At the transition-state theory on HSE06-D3(BJ)//r2SCAN+rVV10 level, the reaction [C2H3O2]* + Ru(acac)3 → acac* + [C2H3O2]Ru(acac)2 (Ru(acac)3 = tris(acetylacetonato)ruthenium) at a full inhibitor layer of acetic acid (bound by AcOH + OH* → C2H3O2* + H2O; 0.7 per nm²) on methylated amorphous SiO2 as a model for SiOCH, with 2.8 Si–CH3 nm⁻² and 1.4 OH nm⁻² (supercell area 1.45 nm², p_gas = 10 Pa) (remark: not checked against measurements; a higher saddle may lie on the way; an unconfirmed saddle; crowded by its periodic images; one patch of a glass that a learned potential made; the by-product is still bonded; the slab may have a lower form; with estimated vibrations) shows a log10 of net reaction events per site per second at 150 °C, disregarding competing reactions of -23.3, a log10 of net reaction events per site per second at 250 °C, disregarding competing reactions of -19.8 and a log10 of net reaction events per site per second at 350 °C, disregarding competing reactions of -17.4.